Computed values

| crystal | case | method | remark | core-level Ru 3d5/2 binding-energy shift (relative to the substrate's own line) [eV] |
|---|---|---|---|---|
| bare, unpassivated (110) RuAl | Ru atom (bonded to 4 C, and to 2 Ru and 2 Al of the surface) of intact adsorbed (benzene)(1,3-cyclohexadiene)ruthenium, surface coverage 1.00 nm⁻² | PBEsol ΔSCF on r²SCAN+rVV10 geometries | its lab check passed, but had no case like this; partly dissociated, with a bond stretched by over 18%; at best metastable, as a reacted form is lower; less sure for a transition metal in a compound | 0.75 |